Computed values

r²SCAN+D4 run on AcAsS [P2₁/m] finished: zero-field NQR frequency ν_NQR of ⁷⁵As = 124.4 MHz